Calculated properties

crystal  symmetry  case  method  four-phonon contribution to the total scattering rate of heat-carrying phonons at 200 K (BTE, r2SCAN) [%]  r2SCAN BTE mean free path Λ50 at 50% thermal conductivity accumulation at 200 K [nm]
monoclinic Cs5TaCu2P4  No. 14  temperature: 200  DFT (r2SCAN)  13  1.6